Calculated properties

* gas-phase protolysis Ir(acac)(CO)2 + CH3OH → Ir(CH3O)(CO)2 + Hacac, Hacac: acetylacetone (enol), acac: acetylacetonate: PBE0-D3(BJ)//ωB97X-D3(BJ) (remark: the same calculation in ωB97M-V missed its lab check on transition metals' reaction enthalpies) reaction enthalpy at 298 K 136.5 kJ/mol
* gaseous NiCl2(OH2), name: aquadichloronickel: ωB97X-D3(BJ) Hirshfeld charge on the Ni atom 0.37 e, Hirshfeld charge on each Cl atom -0.30 e, Hirshfeld charge on the aqua ligand 0.23 e, Hirshfeld spin population on the Ni atom 1.71, Hirshfeld spin population on each Cl atom 0.12, Hirshfeld spin population on the aqua ligand 0.06